Compound; Symmetry; Method; Volume [Å3/atom]
Co4Rh3Pt; Fmm2, orthorhombic; r²SCAN; 12.8
Fe3GaO6; R-3m; r²SCAN+U; 10.6